Simulation summary

At the r²SCAN+rVV10 with HSE06 band edges level, the point defect I(Te) in BiSiTe3 in R-3 (under the most favorable growth conditions for the defect) shows a defect formation enthalpy with the Fermi energy at midgap of 1.16 eV.
At the r²SCAN+rVV10 level, a (010) slab of AlAgTeS in Cc (terminated by Ag over Te) shows a surface relaxation Δz of the outer Ag atoms (relative to the slab center, outward positive) of -0.71 Å.
At the hybrid DFT (HSE06) level, migration of the Zn interstitial in monoclinic zirconia (2+ charge state) shows a (1 0 0) in-plane migration barrier of 2.06 eV.
At the r²SCAN with HSE06 band edges level, the point defect La(Ba) in Ti2PtBa4O10 in Cmce (crystallographic site 8f, atomic coordinates (0, 0.03, 0.36)) (remark: further charges may be stable) shows a zero-phonon line (ZPL) for hole capture at q = -1 of 2.56 eV, an E_rel (h⁺ capture at q = -1) of 1.25 eV, an average phonon energy for hole capture in charge state -1 of 42 meV, a HR factor S, lower limit (h⁺ capture, charge state -1) of 29.9, a classical barrier height Eb for nonradiative h⁺ capture at q = -1 of 0.35 eV and a peak photon energy emitted if hole capture by the -1 charge state is radiative of 1.31 eV.
At the DFT (r2SCAN) level, a randomly mixed alloy of Ti0.25Zr0.75O2 in P21/c shows an E_form of -3.61 eV/atom.
At the DFT (r2SCAN) level, a (10-14) slab of NbNaS2 in P63/mmc (terminated by S over S) shows an E_vac − EF of 3.49 eV.
According to hybrid DFT (HSE06), interstitial S in olivine-type Mg2SiS4 in Pnma (remark: further charges may be stable) has a charge-state transition level (0/+2) referenced to the VBM of 0.64 eV, a charge-state transition level (0/+2) under the CBM of 3.39 eV, a charge-state transition level (-2/0) referenced to the VBM of 3.12 eV and a charge-state transition level (-2/0) under the CBM of 0.90 eV.
At the r²SCAN+rVV10 level, the (10-1) surface of Sr2SnGeTe4 in P2/m (ending in Te over SrSn, from the bulk band edges) shows an E_vac − E_CBM of 2.66 eV.